Calculated properties

Task: estimate the HISS result for an isolated sheet of CuAlTe2 (space group Pm) (3 layers thick).
Answer: E_vac − E_CBM 3.17 eV

Task: estimate the HSE06 hybrid DFT result for the (110) surface of Ag4SbSe4 (space group C2/m) (7.4 Å film).
Answer: E_vac − E_CBM 5.72 eV

Q: What does HSE06 hybrid DFT give for the In4GaAs2Sb3 (100) surface (space group I-4m2) (t_film = 8.9 Å)?
A: The E_vac − E_CBM is 3.81 eV.

Task: estimate the HSE06 hybrid DFT result for an isolated sheet of RhTeBr.
Answer: E_vac − E_CBM 5.07 eV

Task: estimate the HSE06 hybrid DFT result for the La2ZnPtO6 (11-20) surface (space group R-3) (t_film = 11.4 Å).
Answer: E_vac − E_CBM 4.19 eV

Q: What does DFT (PBEsol) give for the MgCd2HgTe4 (11-20) surface (space group R3m) (t_film = 6.9 Å)?
A: The E_vac − E_CBM is 3.78 eV.

Task: estimate the r2SCAN+SOC result for the (100) surface of CsAlH2 (space group Cmcm) (8.9 Å film).
Answer: E_vac − E_CBM 1.92 eV

Task: estimate the MVS result for an isolated sheet of LiH2N (space group C2/c) (1-layer-thick film).
Answer: E_vac − E_CBM 0.72 eV

Q: What does r2SCAN meta-GGA give for the (110) surface of Ga2GeS (space group I-42d) (15.8 Å film)?
A: The E_vac − E_CBM is 3.92 eV.

Task: estimate the r2SCAN+D3(BJ) result for an isolated sheet of Hf3Ti2S10.
Answer: E_vac − E_CBM 5.67 eV

Task: estimate the r2SCAN meta-GGA result for the Cs2Li3I5 (010) surface (space group C2/m) (t_film = 9.3 Å).
Answer: E_vac − E_CBM 1.47 eV

Q: What does HSEsol give for the AlSiCN (11-20) surface (space group P3m1) (t_film = 7.7 Å)?
A: The E_vac − E_CBM is 2.90 eV.

Task: estimate the TM result for an isolated sheet of ZrSn4S10.
Answer: E_vac − E_CBM 5.61 eV

Task: estimate the BEEF-vdW result for the (11-20) surface of RaCd2P2 (space group P-3m1) (4.4 Å film).
Answer: E_vac − E_CBM 3.18 eV

Task: estimate the DFT (PBEsol) result for the YSc2N3 (100) surface (space group P4/nmm) (t_film = 6.5 Å).
Answer: E_vac − E_CBM 2.34 eV

Task: estimate the DFT-LDA result for a (001)-oriented film of RbNaMgO2 (film thickness ~9 Å, plane indexed on the ordered lattice).
Answer: E_vac − E_CBM 2.22 eV

Q: What does r2SCAN meta-GGA give for the orthorhombic perovskite NaFeF3 (100) surface (t_film = 11.3 Å)?
A: The E_vac − E_CBM is 2.79 eV.

Q: What does HISS+SOC give for a sheet of Ga2TeSe (space group Pnma) (1 layer)?
A: The E_vac − E_CBM is 3.61 eV.

Task: estimate the DFT (PBEsol) result for the (001) surface of Sr4O3F2 (space group C2/m) (15.3 Å film).
Answer: E_vac − E_CBM 1.30 eV

Q: What does DFT (PBEsol) give for the (100) surface of TlSe-type InGaTe2 (space group I4/mcm) (8.3 Å film)?
A: The E_vac − E_CBM is 4.68 eV.

Q: What does HSE06 hybrid DFT give for the (100) surface of K3VO4 (space group I-42m) (8.3 Å film)?
A: The E_vac − E_CBM is 1.94 eV.

Q: What does WC give for the Li2TiO3 (010) surface (space group C2/c) (t_film = 4.3 Å)?
A: The E_vac − E_CBM is 3.75 eV.

Task: estimate the DFT-LDA result for the Zr2TiO6 (100) surface (space group P42/mnm) (t_film = 7.1 Å).
Answer: E_vac − E_CBM 5.15 eV

Task: estimate the r2SCAN+D3(BJ) result for an isolated sheet of Sb2S3 (space group P-1) (1-layer-thick film).
Answer: E_vac − E_CBM 3.15 eV